Computed values

Crystal & Symmetry & System & Method & Result \\
\hline
Al2 Mo3 Nb3 & R32, no. 155 & - & PET-OMAD-S (machine-learned potential) & mean atomic volume 15.9 Å3/atom \\
Sr2AsI & R-3m & +3% uniaxial strain along [1-100] & GW (G₀W₀@r2SCAN) & calculated E$_g$ (direct) 2.772 eV \\